Simulation summary

* PtCuAl4 (P4/mmm): EAM (force field) lowest optical phonon at the zone centre (negative if imaginary) -84.03 cm⁻¹
* MnSe (R-3m), +1.5% biaxial strain in the (0001) plane, other dimensions held: DFT-PBEsol largest spin moment on one atom 4.124 μB